[HSE06] substitutional lanthanum defect (La_Zr) in a junction of orthorhombic Hf0.5Zr0.5O2 between two W(001) slabs, host: orthorhombic Hf0.5Zr0.5O2, site coordination: 7 O, separation from the outer electrode plane at interface 2: 8.1 Å, density: 7.5×10¹³ cm⁻² (remark: one site in one model; a hybrid's energy for a metal is a doubtful reference; not checked against measurements): formation energy at the electrode's Fermi level (against double hcp La and hcp Zr) = 0.24 eV
[r²SCAN with HSE06 band edges] Ta3N5 [Cmcm], interstitial As (remark: a lower state may be missing; such peaks were too low in GaN): emission peak if radiative (hole capture at charge +1) = 0.70 eV
[DD-RSH-CAM] ordered Hf0.5Zr0.5O2 [No. 2], bismuth-on-zirconium substitution (Bi(Zr)), atomically ordered alloy (remark: spin-orbit coupling matters here, and is left out; this method missed its lab check): transition level above valence band (+1/-1) = 2.70 eV, transition level below conduction band (+1/-1) = 3.81 eV
[optB88-vdW//rev-vdW-DF2] Si-terminated MoSi2(10-11) slab (hexagonal bulk structure) with MoH2 adsorbed (remark: the same calculation in rev-vdW-DF2 missed its lab check; the surface itself rearranges; an adsorbed atom has sunk below the surface): formation energy (against Mo(s) and H2(g)) = 0.43 eV
[PBE0-D3(BJ)//ωB97X-D3(BJ)] gas-phase dissociative electron attachment e⁻ + GeMe2(CF3) → GeMe(CF3)⁻ + CH3 (remark: not checked against measurements): thermochemical threshold energy at 0 K = 0.70 eV
[harmonic transition-state theory on RPBE//rev-vdW-DF2] reaction Al(acac)(CH3)* → Al(acac)* + CH3* on Al/Co-terminated CoAl(110), acac: acetylacetonate (remark: the program warned about an electronic state): log10 of the forward rate constant in s⁻¹ (200 °C) = 13.0, log10 of the forward rate constant in s⁻¹ (300 °C) = 13.1, log10 of the forward rate constant in s⁻¹ (400 °C) = 13.1
[a collision-limit estimate on r²SCAN-D4//PBE0-D3(BJ)] gas-phase reaction HfCl(NH2)3 → HfCl(NH2)2 + NH2 (remark: not checked against measurements): log10 of an upper bound on the high-pressure rate constant in s⁻¹ (200 °C) = -28.4, log10 of an upper bound on the high-pressure rate constant in s⁻¹ (300 °C) = -20.3, log10 of an upper bound on the high-pressure rate constant in s⁻¹ (400 °C) = -14.6
[transition-state theory on rev-vdW-DF2//r²SCAN+rVV10] bare (0001) face of ruthenium, reaction [C2H5O]* + MoCl5 → Cl* + [C2H5O]MoCl4 at a full inhibitor layer of ethanol (bound by EtOH → C2H5O* + ½ H2; 5.7 per nm²), cell footprint 1.57 nm², gas pressure set to 10 Pa (remark: not checked against measurements; a lower path may exist; from a constrained structure, not a true saddle; the adsorbed precursor is ionized, so this holds only at about one per cell; the products lie above the transition state; the top may be a constrained point on the way into the layer; with estimated vibrations): Arrhenius activation energy of the reaction from the adsorbed state (400 °C) = 1.00 eV, log10 of the rate constant of the reaction from the adsorbed state in s⁻¹ (400 °C) = 4.7
[HSE06 on r²SCAN geometries] amorphous In-Ga-Zn oxide (In:Ga:Zn = 1:4:1), O atom (of a hydroxyl; neighbours In at 2.16 Å (which has 6 O), In at 2.45 Å (6 O); H at 0.970 Å; 0.97 Å from the defect) at interstitial H (charge +1; as a hydroxyl; nearest metals In at 2.5 Å, In at 2.7 Å, Ga at 3.0 Å, In at 3.2 Å and In at 3.3 Å) (remark: such values missed their lab check; a learned potential made the glass; the sign means little, as η is near 1): quadrupole coupling C_Q of ¹⁷O = 6.87 MHz, field-gradient asymmetry η = 0.85
[rev-vdW-DF2//r²SCAN+rVV10] β-Si3N4(0001) with 6.0 OH and 6.0 NH per nm², reaction aniline → NHPh* + H* (by N-H scission, opening one of the surface's Si-N bonds), 1.50 nm² cell (remark: not checked against measurements; the slab has a lower form): reaction energy (from the separated reactants to the adsorbed products) = 1.19 eV
[r²SCAN+rVV10] clean NiAl(110), N atom (bonded to 2 N, and to Ni of the surface) of intact adsorbed benzotriazole, θ = 1.08 nm⁻²: shortest bond length N-N = 1.33 Å, longest bond length N-N = 1.35 Å, bond length N-Ni (to the surface) = 1.91 Å, height above the adsorbate-free surface's top heavy atom = 1.8 Å
[r²SCAN] interstitial H in amorphous In2O3, charge -1, with H bonded to In at 1.81 Å, In at 2.02 Å, and 2.37 Å from the nearest O (remark: a learned potential made the glass; this method's wavenumbers just missed their lab check): highest harmonic wavenumber of H = 1489 cm-1, Bader charge of H = -0.40 e
[RPBE on rescaled rev-vdW-DF2 geometries] Zn substituting for one Ir atom at a depth of 4.4 Å in Al/Ir-terminated IrAl(110) (remark: the same calculation in rev-vdW-DF2 missed its lab check on pure metals): substitution energy (Zn taken from solid Zn, Ir returned to solid Ir) = 1.97 eV
[r²SCAN ΔSCF] diamond cubic silicon [No. 227], pair made of a substitutional germanium impurity and a substitutional tin impurity (Ge(Si)–Sn(Si)), charge 0, atom: Sn with 3 Si at 2.53 Å and 1 Ge at 2.57 Å, part of the defect (remark: such values missed their lab check, which had only other elements; one k-point can split like atoms by about 0.3 eV): core-level Sn 3d binding-energy shift (relative to Sn on Si's site at charge 0) = 0.00 eV, initial-state part of the Sn 3d shift (relative to Sn on Si's site at charge 0) = 0.01 eV, final-state (screening) part of the Sn 3d shift (relative to Sn on Si's site at charge 0) = -0.01 eV
[PBE0-D3(BJ)//ωB97X-D3(BJ)] the gas-phase dissociative electron attachment e⁻ + SiClI3 → SiClI2⁻ + I (remark: not checked against measurements): thermochemical threshold energy at 0 K = -0.18 eV
[ωB97M-V/SMD//B3LYP-D4] HF-mediated Si–O bond hydrolysis in Si(OSiH3)(OH)2–OSiH3 (SiO2 cluster model) in water, 3 additional explicit H₂O, etchant at 1 mol L⁻¹, associative reaction path (remark: this method missed its lab check): Gibbs energy of the product complex relative to the separated reactants (25 °C) = 38.2 kJ/mol